B3LYP-D4/C-PCM gives intermediate 2 of the aqueous Si(OH)F₂-OSiH₃ + H₃PO₄ reaction (Si-O bond breaking, cluster model of SiO₂) (2 further explicit waters, etchant at 1 mol/L, associative path; at this point: adduct) a Si–O distance to the leaving group of 1.871 Å.
B3LYP-D4/C-PCM gives the second transition state in the aqueous cleavage of the Si-O bond of Si(CH3)2-O in the ring Si(CH3)2O(SiH2O) (a cluster model of a low-k organosilicate) by F⁻ (3 further explicit waters, etchant at 1 mol/L, associative path; at this point: Si-O breaks) a Si–O distance to the leaving group of 2.212 Å and a magnitude of the unstable-mode frequency of 149 cm⁻¹.
B3LYP-D4/C-PCM gives the second transition state in the aqueous cleavage of the Si-O bond of Si(NH2)3-OSiH3 (a cluster model of silicon oxynitride) by OH⁻ with N(CH3)4⁺ (3 further explicit waters, etchant at 1 mol/L, its parts already together, associative path; at this point: Si-O breaks) a Si–O distance to the leaving group of 2.353 Å and a magnitude of the unstable-mode frequency of 166 cm⁻¹.
B3LYP-D4/C-PCM gives INT2 for Si–O bond cleavage in SiF₃-OSiH₃ (SiO₂ cluster model) by aqueous HF₂⁻ (4 further explicit waters, etchant at 1 mol/L, associative path; at this point: adduct) a Si–O distance to the leaving group of 1.878 Å.
B3LYP-D4/C-PCM predicts that the first transition state in the aqueous cleavage of the Si-O bond of Si(CH3)F2-OSiH3 (a cluster model of a low-k organosilicate) by acid hydrolysis with H3O⁺ (3 further explicit waters, etchant at 1 mol/L, associative path; at this point: Si-O forms) has a Si–O distance to the leaving group of 1.658 Å, a magnitude of the unstable-mode frequency of 111 cm⁻¹, a Si-O distance (forming bond) of 2.340 Å and a bond angle between the attacking and departing groups of 86 degrees.
ωB97X-V predicts that the transition state of the gas-phase ligand exchange Ru(acac)2(CO)2 + SiH2I2 → Ru(acac)I(CO)2 + SiH2IOC(CH3)(CHC(CH3)(O)) (singlet path; acac: acetylacetonate) has a Si-O distance (forming bond) of 1.71 Å and a Si–O Mayer bond order (forming bond) of 0.86.
B3LYP-D4/C-PCM gives the first transition state in the aqueous cleavage of the Si-O bond of Si(OH)F2-OSiH3 (a cluster model of SiO2) by water (6 further explicit waters, in pure water, associative path; at this point: Si-O forms) a Si–O distance to the leaving group of 1.617 Å, a magnitude of the unstable-mode frequency of 157 cm⁻¹, a Si-O distance (forming bond) of 2.289 Å and a bond angle between the attacking and departing groups of 83 degrees.
B3LYP-D4/C-PCM gives the first transition state in the aqueous cleavage of the Si-O bond of Si(OH)-O at a corner of the cage Si4O6, whose other corners bear H (a cluster model of SiO2) by water (helped by H3PO4) (3 further explicit waters, etchant at 1 mol/L, associative path; at this point: Si-O forms) a Si–O distance to the leaving group of 1.669 Å, a magnitude of the unstable-mode frequency of 92 cm⁻¹, a Si-O distance (forming bond) of 2.473 Å and a bond angle between the attacking and departing groups of 80 degrees.
B3LYP-D4/C-PCM predicts that the first transition state in the aqueous cleavage of the Si-O bond of SiH3-OH by water (3 further explicit waters, in pure water, associative path; at this point: Si-O forms and 2 H transfers) has a Si–O distance to the leaving group of 1.836 Å, a magnitude of the unstable-mode frequency of 278 cm⁻¹, a Si-O distance (forming bond) of 1.862 Å and a bond angle between the attacking and departing groups of 170 degrees.
B3LYP-D4/C-PCM predicts that the second intermediate in the aqueous cleavage of the Si-O bond of Si(OSiH3)F2-OSiH3 (a cluster model of SiO2) by H3PO4 (2 further explicit waters, etchant at 1 mol/L, associative path; at this point: adduct) has a Si–O distance to the leaving group of 1.867 Å.
B3LYP-D4/C-PCM predicts that the first transition state of the HF₂⁻ (with NH₄⁺) cleavage of the Si-O bond in Si(OSiH₃)(OH)F-OSiH₃, a cluster model of SiO₂, in water (3 further explicit waters, etchant at 1 mol/L, its parts already together, associative path; at this point: Si-F forms) has a Si–O distance to the leaving group of 1.630 Å, a magnitude of the unstable-mode frequency of 130 cm⁻¹, a Si-F distance (forming bond) of 2.157 Å and a bond angle between the attacking and departing groups of 84 degrees.
B3LYP-D4/C-PCM predicts that the first intermediate in the aqueous cleavage of the Si-O bond of SiF3-OGa(OH)2(H2O) (a cluster model of a silicate of Ga) by water (helped by H3PO4) (3 further explicit waters, etchant at 1 mol/L, associative path; at this point: adduct) has a Si–O distance to the leaving group of 1.620 Å.
B3LYP-D4/C-PCM predicts that IM2 in H2O-driven scission of the Si–O bond of the SiO₂ model cluster SiF₃–OSiH₃ in water (1 further explicit water, in pure water, associative path; at this point: adduct) has a Si–O distance to the leaving group of 1.877 Å.
B3LYP-D4/C-PCM gives the third transition state in the aqueous cleavage of the Si-O bond of Si((CH2)3NH2)(OH)2-OSiH3 (a cluster model of a low-k film or a silane's monolayer) by acid hydrolysis with H3O⁺ (3 further explicit waters, etchant at 1 mol/L, associative path; at this point: Si-O breaks and H transfer) a Si–O distance to the leaving group of 1.892 Å and a magnitude of the unstable-mode frequency of 402 cm⁻¹.
ωB97X-D3(BJ) gives an intermediate of the gas-phase ligand exchange Ir(hfac)(CO)2 + Si2H6 → IrH(CO)2 + CF3C(O)CHC(CF3)OSiH2SiH3 (singlet, whose only reacting bonds are the old Ir-O and the new Ir-H; hfac: hexafluoroacetylacetonate) a silicon–oxygen distance for the bond that the reaction forms of 3.13 Å and a Si-O MBO (bond formed on reaction) of 0.04.
ωB97X-D3(BJ) predicts that the reaction of SiH₂I₂ with CH₃C(O)OH to form SiH₂IOC(CH₃)(O) and HI in the gas phase has a Si-O distance (new bond, first product) of 1.68 Å, a Mayer's bond order for the new silicon-oxygen bond in the first-listed product of 1.10, a net atomic charge of Si in the first product by Hirshfeld partitioning of 0.36 e, a newly formed H–I bond distance in product 2 of 1.61 Å and a Mayer bond order (MBO) of the newly formed H–I bond in the second product of 0.99.
B3LYP-D4/C-PCM predicts that TS2 for Si–O bond cleavage in Si(OH)F₂-OSiH₃ (SiO₂ cluster model) by aqueous OH⁻ (1 further explicit water, etchant at 1 mol/L, associative path; at this point: Si-O breaks and H transfer) has a Si–O distance to the leaving group of 2.516 Å and a magnitude of the unstable-mode frequency of 155 cm⁻¹.
B3LYP-D4/C-PCM gives the third transition state in the aqueous cleavage of the Si-O bond of SiF3-OZr(OH)3 (a cluster model of a silicate of Zr) by HF with H3O⁺ (3 further explicit waters, etchant at 1 mol/L, its parts already together, associative path; at this point: Si-O forms) a Si–O distance to the leaving group of 1.723 Å, a magnitude of the unstable-mode frequency of 57 cm⁻¹, a Si-O distance (forming bond) of 2.997 Å and a bond angle between the attacking and departing groups of 73 degrees.
B3LYP-D4/C-PCM predicts that the first intermediate in the aqueous cleavage of the Si-O bond of SiF-O at a corner of the prism Si6O9, on the edge between its two triangles, whose other corners bear H (a cluster model of SiO2) by H3PO4 (3 further explicit waters, etchant at 1 mol/L, associative path; at this point: adduct) has a Si–O distance to the leaving group of 1.665 Å.
B3LYP-D4/C-PCM gives the second intermediate in the aqueous cleavage of the Si-O bond of Si(OSiH3)(OH)2-OSiH3 (a cluster model of SiO2) by acid hydrolysis with H3O⁺ (6 further explicit waters, etchant at 1 mol/L, associative path; at this point: adduct) a Si–O distance to the leaving group of 1.868 Å.
B3LYP-D4/C-PCM predicts that IM2 in H2O-driven scission of the Si–O bond of the SiO₂ model cluster Si(OH)F₂–OSiH₃ in water (1 further explicit water, in pure water, associative path; at this point: adduct) has a Si–O distance to the leaving group of 1.728 Å.
B3LYP-D4/C-PCM gives the second transition state for Si–O bond cleavage in Si(OH)F₂-OSiH₃ (SiO₂ cluster model) by HF in aqueous solution (1 further explicit water, etchant at 1 mol/L, associative path; at this point: H transfer) a Si–O distance to the leaving group of 1.647 Å and a magnitude of the unstable-mode frequency of 78 cm⁻¹.
B3LYP-D4/C-PCM gives the third transition state in the aqueous cleavage of the Si-O bond of Si(NH2)2(OH)-OSiH3 (a cluster model of silicon oxynitride) by water (helped by NH3) (3 further explicit waters, etchant at 1 mol/L, associative path; at this point: 2 H transfers) a Si–O distance to the leaving group of 1.665 Å and a magnitude of the unstable-mode frequency of 1066 cm⁻¹.
B3LYP-D4/C-PCM predicts that the intermediate of H₂F₃⁻-mediated Si-O bond cleavage in Si(CH₃)₂(OH)-OSiH₃, a cluster model of low-k organosilicate glass, in aqueous solution (3 further explicit waters, etchant at 1 mol/L, associative path; at this point: adduct) has a Si–O distance to the leaving group of 1.846 Å, an interatomic distance between Si and F in the new bond of 1.819 Å and a bond angle between the newly attached and departing groups of 172 degrees.
ωB97X-D3(BJ) predicts that the gas-phase reaction Si(CH3)3(OCH3) + SiCl(OSiH3)3 → SiCl(CH3)3 + Si(OCH3)(OSiH3)3 (second reactant: a molecular model of a chloride; surface modeled: silica) has a first reactant's reacting Si–O bond length of 1.66 Å, a Mayer bond order of the reacting Si-O bond in the first reactant of 1.12, a Si Hirshfeld charge (first reactant) of 0.43 e, a second reactant's reacting Si–Cl bond length of 2.06 Å, a Mayer bond index for the Si-Cl bond that reacts in the second reactant of 1.12 and a Hirshfeld stockholder charge on the Si atom where the second reactant reacts of 0.57 e.
B3LYP-D4/C-PCM gives the fourth transition state in the aqueous cleavage of the Si-O bond of Si(OH)F2-OSi(OH)3 (a cluster model of SiO2) by H2F3⁻ (3 further explicit waters, etchant at 1 mol/L, associative path; at this point: H transfer) a Si–O distance to the leaving group of 1.868 Å and a magnitude of the unstable-mode frequency of 384 cm⁻¹.
B3LYP-D4/C-PCM predicts that the first transition state in the aqueous cleavage of the Si-O bond of SiF3-OSiH3 (a cluster model of SiO2) by H2O2 (keeping its O-O bond) (3 further explicit waters, etchant at 1 mol/L, associative path; at this point: Si-O forms) has a Si–O distance to the leaving group of 1.597 Å, a magnitude of the unstable-mode frequency of 140 cm⁻¹, a Si-O distance (forming bond) of 2.256 Å and a bond angle between the attacking and departing groups of 84 degrees.
B3LYP-D4/C-PCM gives the second transition state in the aqueous acid hydrolysis of the Si-O bond of Si(GeH₃)₃-OH (a cluster model of SiGe) by H₃O⁺ (3 further explicit waters, etchant at 1 mol/L, associative path; at this point: Si-O breaks and H transfer) a Si–O distance to the leaving group of 2.468 Å and a magnitude of the unstable-mode frequency of 54 cm⁻¹.
B3LYP-D4/C-PCM predicts that the first intermediate on the reaction path for Si–O cleavage by HF₂⁻(aq) in SiO₂ modeled as the SiF₃-OSiH₃ cluster (6 further explicit waters, etchant at 1 mol/L, associative path; at this point: adduct) has a Si–O distance to the leaving group of 1.636 Å.
B3LYP-D4/C-PCM gives the third transition state in the aqueous cleavage of the Si-O bond of Si(OH)F2-OSiH3 (a cluster model of SiO2) by HF (no further explicit waters, etchant at 1 mol/L, associative path; at this point: Si-O breaks) a Si–O distance to the leaving group of 2.445 Å and a magnitude of the unstable-mode frequency of 54 cm⁻¹.